Computed values

We ran r2SCAN+D3(BJ)-ATM on Sc₃CuO₆ (space group No. 2) (+1.5% isotropic strain within the (010) plane) (remark: doubtful) and found that its average high-frequency dielectric constant is 6.056 and its static refractive index n(0) averaged over directions is 2.461.